Computed values

According to RPBE on rescaled r2SCAN geometries, a freestanding (110) thin film (t = 0.67 nm) of cubic metallic rhodium (Rh) [Fm-3m, no. 225] (thickness: 5 atomic layers, adsorbate: F (ordered, top side only), coverage: 9.8 atoms/nm²) (remark: functionals differ widely on its moments) has a density of states at the Fermi level (per atom of the conductor) of 2.01 states/(eV atom).
According to DFT (PBEsol), amorphous Al5W (melt-quenched) (remark: a learned potential made the glass) has a density of states at the Fermi level of 0.40 states/(eV atom) and an energy above the P6322 crystal of 0.198 eV/atom.
According to LDA on PBEsol geometries, randomly placed Si atoms on Mo sites in Mo3Si [Pm-3n] (12.0 per 100 lattice sites, or 16% of the Mo sites) has a density of states at the Fermi level of 0.54 states/(eV atom).
According to r2SCAN meta-GGA, a freestanding (111) thin film (t = 0.61 nm) of cubic cobalt disilicide (CoSi2) [Fm-3m, no. 225] (6 atomic layers thick, terminated on each side by Si 0.77 Å above the next Co plane before relaxation, ordered top-side N adsorption at 8.2×10¹⁴ atoms/cm²) (remark: the adsorbed layer is unstable against desorbing as molecules) has a density of states at the Fermi level (per atom of the conductor) of 0.460 states/(eV atom).
According to DFT (PBEsol), random substitution of silicon by phosphorus in cubic nickel disilicide (NiSi2) [Fm-3m, no. 225] (concentration 4% on the silicon sublattice, 2.9 per 100 sites overall) has a density of states at the Fermi level of 0.31 states/(eV atom).
According to r2SCAN on PBEsol geometries, random substitution of aluminum by copper in orthorhombic Cu3Al [Pmmn, no. 59] (concentration 25% on the aluminum sublattice, 6.2 per 100 sites overall) has a density of states at the Fermi level of 0.28 states/(eV atom).
At the DFT (PBEsol) level, random substitution of nitrogen by chlorine in cubic hafnium mononitride (HfN) [Fm-3m, no. 225] (concentration 12% on the nitrogen sublattice, 5.8 per 100 sites overall) shows a density of states at the Fermi level of 0.33 states/(eV atom).
At the r2SCAN on PBEsol geometries level, C atoms dispersed at random in the lattice interstices of cubic scandium trialuminide (Al3Sc) [Pm-3m, no. 221] (5.8 for every 100 atomic sites of the perfect crystal) shows a density of states at the Fermi level of 0.32 states/(eV atom).
According to r2SCAN meta-GGA, a freestanding (110) thin film (t = 0.49 nm) of cubic zirconium mononitride (ZrN) [Fm-3m, no. 225] (3-atomic-layer-thick film) (remark: magnetic here, unlike the bulk, perhaps spuriously) has a density of states at the Fermi level of 0.481 states/(eV atom).
At the PBEsol + non-self-consistent spin-orbit coupling on rescaled r2SCAN geometries level, a freestanding (0001) thin film (t = 1.75 nm) of hexagonal molybdenum monophosphide (MoP) [P-6m2, no. 187] (11 atomic layers, symmetric P termination) shows a density of states at the Fermi level of 0.513 states/(eV atom).
According to r2SCAN on PBEsol geometries, TaC (amorphous) (melt-and-quench method) (remark: some light atoms bonded to each other; a learned potential made the glass) has a density of states at the Fermi level of 0.32 states/(eV atom) and an energy above the Fm-3m crystal of 0.604 eV/atom.
According to r2SCAN on PBEsol geometries, N atoms dispersed at random in the lattice interstices of tetragonal moly disilicide (MoSi2) [I4/mmm, no. 139] (3.2 for every 100 atomic sites of the perfect crystal) has a density of states at the Fermi level of 0.10 states/(eV atom).
At the RPBE on rescaled r2SCAN geometries level, a free-standing [001] nanowire (d = 1.26 nm) of orthorhombic nickel monosilicide (NiSi) [Pnma, no. 62] (58-atom Ni29Si29 repeat unit) (remark: partly reconstructed from the ideal cut) shows a density of states at the Fermi level of 0.431 states/(eV atom).
At the RPBE on rescaled r2SCAN geometries level, a free-standing [100] nanowire (d = 1.27 nm) of cubic wolfram (W) [Im-3m, no. 229] (25 atoms in one repeat length) shows a density of states at the Fermi level of 0.705 states/(eV atom).
According to r2SCAN on PBEsol geometries, O atoms dispersed at random in the lattice interstices of orthorhombic platinum monosilicide (PtSi) [Pnma, no. 62] (6.0 for every 100 atomic sites of the perfect crystal) (remark: the perfect host distorts too; many defects may have changed form on relaxing) has a density of states at the Fermi level of 0.22 states/(eV atom).
At the r2SCAN meta-GGA level, a free-standing [111] nanowire (d = 0.48 nm) of cubic titanium mononitride (TiN) [Fm-3m, no. 225] (14-atom Ti7N7 repeat unit) (remark: magnetic here, unlike the bulk, perhaps spuriously; another spin state competes) shows a density of states at the Fermi level of 0.304 states/(eV atom).
At the LDA on PBEsol geometries level, H atoms dispersed at random in the lattice interstices of cubic cobalt monosilicide (CoSi) [P213, no. 198] (6.2 for every 100 atomic sites of the perfect crystal) shows a density of states at the Fermi level of 0.25 states/(eV atom).
According to DFT (PBEsol), atomic site-swapping disorder in tetragonal vanadium trialuminide (Al3V) [I4/mmm, no. 139] (D0₂₂ structure, long-range order parameter S = 0.75, with 1 for perfect order and 0 for a random alloy) (remark: run without spin, though such a defect may be magnetic) has a density of states at the Fermi level of 0.48 states/(eV atom) and an energy above the perfect crystal of 0.111 eV/atom.
According to DFT (PBEsol), antisite disorder in Ni2Al3 [P-3m1] (long-range order parameter 0.75, where 1 is ordered and 0 random) has a density of states at the Fermi level of 0.35 states/(eV atom) and an energy above the perfect crystal of 0.153 eV/atom.
At the LDA on PBEsol geometries level, O atoms dispersed at random in the lattice interstices of tetragonal zirconium trialuminide (Al3Zr) [I4/mmm, no. 139] (D023 phase, concentration of 12.0 per 100 lattice sites) shows a density of states at the Fermi level of 0.33 states/(eV atom).
According to r2SCAN meta-GGA, a freestanding (100) thin film (t = 1.16 nm) of cubic iridium (Ir) [Fm-3m, no. 225] (6-atomic-layer-thick film) has a density of states at the Fermi level of 0.951 states/(eV atom).
According to r2SCAN on PBEsol geometries, randomly placed C vacancies in TiC [Fm-3m] (12.0 per 100 lattice sites, or 24% of the C sites) has a density of states at the Fermi level of 0.36 states/(eV atom).
At the RPBE on rescaled r2SCAN geometries level, a free-standing [111] nanowire (d = 0.43 nm) of cubic ruthenium monosilicide (RuSi) [Pm-3m, no. 221] (6-atom Ru3Si3 repeat unit) shows a density of states at the Fermi level of 0.792 states/(eV atom).
At the DFT (PBEsol) level, O atoms dispersed at random in the lattice interstices of orthorhombic iridium monosilicide (IrSi) [Pnma, no. 62] (3.0 for every 100 atomic sites of the perfect crystal) shows a density of states at the Fermi level of 0.31 states/(eV atom).
At the r2SCAN meta-GGA level, a free-standing [111] nanowire (d = 0.44 nm) of cubic ruthenium monoaluminide (RuAl) [Pm-3m, no. 221] (6-atom Al3Ru3 repeat unit) (remark: magnetic here, unlike the bulk, perhaps spuriously) shows a density of states at the Fermi level of 0.831 states/(eV atom).
According to LDA on PBEsol geometries, Ru20Al80 (amorphous) (melt-and-quench method) (remark: a learned potential made the glass) has a density of states at the Fermi level of 0.32 states/(eV atom).
According to PBEsol on rescaled r2SCAN geometries, a freestanding (110) thin film (t = 1.89 nm) of cubic rhodium aluminide (RhAl) [Pm-3m, no. 221] (9-atomic-layer-thick film) has a density of states at the Fermi level of 0.278 states/(eV atom).
At the DFT (PBEsol) level, a free-standing [110] nanowire (d = 0.64 nm) of cubic platinum (Pt) [Fm-3m, no. 225] (6 atoms in one repeat length) shows a density of states at the Fermi level of 1.97 states/(eV atom).
At the LDA on PBEsol geometries level, random vacancies on the Zr sublattice of orthorhombic zirconium disilicide (ZrSi2) [Cmcm, no. 63] (concentration 18% on the zirconium sublattice, 5.9 per 100 sites overall) shows a density of states at the Fermi level of 0.29 states/(eV atom).
According to PBEsol + non-self-consistent spin-orbit coupling on rescaled r2SCAN geometries, a freestanding (110) thin film (t = 0.64 nm) of cubic IrAl [Pm-3m, no. 221] (3-atomic-layer-thick film) has a density of states at the Fermi level of 0.515 states/(eV atom).
According to DFT (PBEsol), random substitution of aluminum by titanium in tetragonal titanium monoaluminide (TiAl) [P4/mmm, no. 123] (concentration 6% on the aluminum sublattice, 2.9 per 100 sites overall) has a density of states at the Fermi level of 0.94 states/(eV atom).
According to DFT (PBEsol), random substitution of aluminum by osmium in cubic OsAl [Pm-3m, no. 221] (concentration 12% on the aluminum sublattice, 6.1 per 100 sites overall) (remark: run without spin, though such a defect may be magnetic) has a density of states at the Fermi level of 0.71 states/(eV atom).